Simulation summary

Hf3Si5 (space group P-62m) was studied in MS0, where its E_f equals -0.25 eV atom⁻¹. AlBi2O6Ru (space group R-3) was studied in LDA (remark: doubtful: it includes the strain energy of another functional's geometry), where its E_f equals -1.86 eV atom⁻¹.